Calculated properties

Zr6PdZn (No. 139)
functional: r²SCAN
density: 7.14 g/cm³
energy above competing phases: 31 meV/atom
cohesive energy: 5.20 eV/atom
states at Fermi level: 0.59 per eV per atom

Ba4Hf3O10 (No. 139)
functional: r²SCAN
density: 7.86 g/cm³
energy above competing phases: 0 meV/atom
cohesive energy: 6.83 eV/atom

NiMnSc2O6 (P21/c)
functional: r2SCAN+U
density: 5.05 g/cm³
energy above competing phases: 22 meV/atom

KCo2Se3 (No. 11)
functional: r²SCAN
density: 4.95 g/cm³
energy above competing phases: 49 meV/atom
cohesive energy: 3.56 eV/atom

In2BiSe (I41/amd)
functional: r2SCAN+rVV10
density: 7.84 g/cm³
energy above competing phases: 45 meV/atom
cohesive energy: 2.92 eV/atom
states at Fermi level: 0.28 per eV per atom

SrMgO2 (No. 62)
functional: r²SCAN
density: 4.33 g/cm³
energy above competing phases: 104 meV/atom
cohesive energy: 5.17 eV/atom

karrooite (MgTi2O5) (Cmcm)
functional: r2SCAN+U
density: 3.64 g/cm³
experiment: density = 3.66 g/cm³

CrNb3O6 (No. 1)
functional: r2SCAN+U
density: 6.40 g/cm³
energy above competing phases: 148 meV/atom

KMo2(P2O7)2 (No. 2)
functional: r2SCAN+U
density: 3.39 g/cm³
energy above competing phases: -3 meV/atom

foordite (SnNb2O6)
functional: r²SCAN
density: 5.67 g/cm³
energy above competing phases: -29 meV/atom
cohesive energy: 6.27 eV/atom

Ni6AlSi (No. 123)
functional: r²SCAN
density: 7.92 g/cm³
energy above competing phases: -1 meV/atom
cohesive energy: 4.95 eV/atom
states at Fermi level: 0.66 per eV per atom

Mn13Fe2 (No. 2)
functional: r²SCAN
density: 6.48 g/cm³
energy above competing phases: 40 meV/atom
cohesive energy: 3.38 eV/atom
states at Fermi level: 0.56 per eV per atom

CaRu2GeN (No. 63)
functional: r²SCAN
density: 7.08 g/cm³
energy above competing phases: -8 meV/atom
cohesive energy: 5.21 eV/atom
states at Fermi level: 0.51 per eV per atom

Mg2AlSbN4 (No. 31)
functional: r²SCAN
density: 4.20 g/cm³
energy above competing phases: 20 meV/atom
cohesive energy: 4.39 eV/atom

Ba2InRuO6 (P-3m1)
functional: r²SCAN
density: 6.76 g/cm³
energy above competing phases: 29 meV/atom
cohesive energy: 5.15 eV/atom

MnFeAl2 (No. 123)
functional: r²SCAN
density: 5.12 g/cm³
energy above competing phases: -19 meV/atom
cohesive energy: 4.07 eV/atom
states at Fermi level: 0.46 per eV per atom

(NH4)2(H3PO4)(SO4) (Pc)
functional: r2SCAN+rVV10
density: 1.90 g/cm³
energy above competing phases: -2 meV/atom
cohesive energy: 3.99 eV/atom

CaZn10Al2 (No. 69)
functional: r²SCAN
density: 6.06 g/cm³
energy above competing phases: 49 meV/atom
cohesive energy: 1.98 eV/atom
states at Fermi level: 0.22 per eV per atom

Ce5Ga2Ge (No. 140)
functional: r²SCAN
density: 7.05 g/cm³
energy above competing phases: 13 meV/atom
cohesive energy: 4.25 eV/atom
states at Fermi level: 1.22 per eV per atom

YNi2Ga (No. 51)
functional: r²SCAN
density: 7.15 g/cm³
energy above competing phases: 10 meV/atom
cohesive energy: 4.62 eV/atom
states at Fermi level: 0.51 per eV per atom

Ti4AgC3 (No. 194)
functional: r²SCAN
density: 5.71 g/cm³
energy above competing phases: 47 meV/atom
cohesive energy: 6.34 eV/atom
states at Fermi level: 0.44 per eV per atom

orthorhombic LaScO3
functional: r²SCAN
density: 5.78 g/cm³
energy above competing phases: -62 meV/atom
cohesive energy: 7.12 eV/atom
experiment: density = 5.786 g/cm³ (perovskite, from unit-cell volume)

Hf2TaGe2 (No. 127)
functional: r²SCAN
density: 12.70 g/cm³
energy above competing phases: -7 meV/atom
cohesive energy: 6.39 eV/atom
states at Fermi level: 0.33 per eV per atom

CoAsS (Pmn21)
functional: r²SCAN
density: 6.23 g/cm³
energy above competing phases: -64 meV/atom
experiment: CoAsS (cobaltite, Pca21): density = 6.33 g/cm³ (from specific gravity)

Li8La4TiNb7O28 (No. 6)
functional: r²SCAN
density: 5.16 g/cm³
energy above competing phases: 32 meV/atom
cohesive energy: 6.31 eV/atom
states at Fermi level: 0.09 per eV per atom

Zn3BeSe4 (No. 215)
functional: r2SCAN+rVV10
density: 5.15 g/cm³
energy above competing phases: 16 meV/atom
cohesive energy: 3.31 eV/atom

Nb4CrSi3 (I4/mcm)
functional: GGA-PBEsol
density: 7.13 g/cm³
energy above competing phases: 21 meV/atom
states at Fermi level: 0.66 per eV per atom

CaGe (Cmcm)
functional: revTPSS
density: 3.84 g/cm³
states at Fermi level: 0.43 per eV per atom

CdSnGeAsP (No. 109)
functional: r2SCAN+rVV10
density: 5.22 g/cm³
energy above competing phases: 89 meV/atom
cohesive energy: 3.14 eV/atom
states at Fermi level: 0.21 per eV per atom

SrPd2Ge2 (No. 139)
functional: r2SCAN+rVV10
density: 7.56 g/cm³
energy above competing phases: -33 meV/atom
cohesive energy: 4.53 eV/atom
states at Fermi level: 0.54 per eV per atom

Sc3RhC4 (C2/m)
functional: r²SCAN
density: 5.12 g/cm³
energy above competing phases: -27 meV/atom
cohesive energy: 6.61 eV/atom
states at Fermi level: 0.19 per eV per atom

Bi2FeGaO6 (No. 7)
functional: r2SCAN+U
density: 8.59 g/cm³
energy above competing phases: 30 meV/atom